First-principles data

We ran LAK on r2SCAN geometries on a Zn atom (bonded to 4 O at 1.92 to 2.01 Å) in amorphous In-Ga-Zn oxide (In:Ga:Zn = 1:3:6) (defect-free, quenched sample 4) (remark: such values missed their lab check; a learned potential made the glass) and found that its electric quadrupole interaction constant C_Q(⁶⁷Zn) is -16.5 MHz. We ran HSE06 on r2SCAN geometries on a Zn atom (bonded to 4 O; to 5 O without the defect; 3.48 Å from the defect) at an O vacancy holding one H (charge +1; as H on metal; the missing O was bonded to 1 In, 1 Ga and 2 Zn; nearest metals Ga at 1.9 Å, Zn at 2.3 Å, Zn at 2.4 Å, In at 2.5 Å and Zn at 3.2 Å) in amorphous-phase InGaZnO4 (remark: such values missed their lab check; a learned potential made the glass) and found that its electric quadrupole interaction constant C_Q(⁶⁷Zn) is 12.8 MHz.